Simulation summary

We ran r2SCAN+rVV10 on Ba3 Sc1 Te5 (P63/mcm) and found that its bulk modulus is 36 GPa.
We ran DFT-r2SCAN on Co4 Fe1 Mn1 (P3m1) and found that its bulk modulus is 187 GPa.